Simulation summary

Task: estimate the r2SCAN with HSE06 band edges result for an O vacancy (V_O) in AlScLa2O6 in P2_1/c (4e (0.19, 0.01, 0.26)).
Answer: unpaired-spin count for q = -2 2